First-principles data

At the r2SCAN level, Br-doped In₂O₃ (Ia-3, 4.8×10²⁰ cm⁻³, 1.04% of O sites substituted) (periodically repeated neutral dopants, lattice constants fixed at the undoped r2SCAN values, no SOC) (remark: the same calculation in HSE06 missed its lab check) shows a computed change in the band gap on doping (between the host-like band edges) of 0.005 eV.
At the r2SCAN level, P-doped ZnSe (F-43m, 6.9×10²⁰ cm⁻³, 3.12% of Se sites substituted) (periodically repeated neutral dopants, lattice constants fixed at the undoped r2SCAN values, no SOC) (remark: the same calculation in HSE06 missed its lab check) shows a computed change in the band gap on doping (between the host-like band edges) of -0.045 eV.
At the r2SCAN level, F-43m BP with [C_P] = 1.3×10²¹ cm⁻³ (3.12% of P sites) (periodically repeated neutral dopants, lattice constants fixed at the undoped r2SCAN values, no SOC) (remark: the same calculation in HSE06 missed its lab check) shows a computed change in the band gap on doping (between the host-like band edges) of -0.008 eV.
According to r2SCAN, Si-doped InSb (F-43m, 9.0×10²⁰ cm⁻³, 6.25% of In sites substituted) (ordered neutral dopants, r2SCAN+rVV10 lattice parameters of the pristine host, spin-orbit coupling neglected) (remark: the same calculation in HSE06 missed its lab check; the doped cell's gap is inverted) has a computed change in the band gap on doping (between the host-like band edges) of -0.161 eV.